CrVN in P31m, #157, 1/1 superlattice | PET-OMat-S (machine-learned potential) | elastic Debye temperature θD: 681.5 K
Sc2VPO8 in I-4m2, 1 + 1 superlattice | CHGNet 0.3.0 (machine-learned potential) | elastic Debye temperature θD: 535.3 K
TaZrC₂ in R3̄m, #166, 2/2 superlattice | GGA-PBEsol | elastic Debye temperature θD: 644.2 K
Bi₂CuFe₃Sb₂Te₄ in Pm, #6, 1/1 superlattice | SevenNet-0 (machine-learned potential) (remark: not the ground state; doubtful: it relaxed to a cell whose proportions differ from the given one's by over 8%) | elastic Debye temperature θD: 109.7 K
ordered NbTaAl₀.₅Ga₀.₅ in P6̄m2, #187, 1/1 superlattice | SevenNet-0 (machine-learned potential) | elastic Debye temperature θD: 201.5 K
SnCu₂STe₂ in Imm2, #44 | PET-OMat-S (machine-learned potential) | elastic Debye temperature θD: 208.2 K
Pb₃Sn₃Se₂Te₄ in Pm, #6 | PET-OMat-S (machine-learned potential) | elastic Debye temperature θD: 153.9 K
Pt₂CoFe₃ in P2/m, #10 | PET-OMat-S (machine-learned potential) | elastic Debye temperature θD: 337.6 K
Cu₂LuGdSi₂ in P3̄m1, #164, 1/1 superlattice | MACE-MPA-0 (machine-learned potential) | elastic Debye temperature θD: 327.4 K
MoCrAs₄ in P6̄m2, #187, 1/1 superlattice | GGA-PBEsol | elastic Debye temperature θD: 333.7 K
ordered Al₀.₅In₀.₅B₂ in Pmma, #51, 2/2 superlattice | GGA-PBEsol | elastic Debye temperature θD: 603.3 K
MoCoTa in Imma, #74, 1/1 superlattice | EAM (force field) | elastic Debye temperature θD: 300.1 K
MoCa₂SeO₈ in I4̄, #82, 1/1 superlattice | PET-OMat-S+D3(BJ) (machine-learned potential) | elastic Debye temperature θD: 454.6 K
CuMg₂Sr in Cmcm, #63 | PET-MAD-S 1.6 (machine-learned potential) | elastic Debye temperature θD: 265.7 K
Rh₂Ir₂ZrY₃ in P4mm, #99, 2/2 superlattice | PET-OMAD-S (machine-learned potential) | elastic Debye temperature θD: 241.3 K
ordered Al₀.₅Ga₀.₅N in P3m1, #156, 3/3 superlattice | r2SCAN meta-GGA | elastic Debye temperature θD: 752.6 K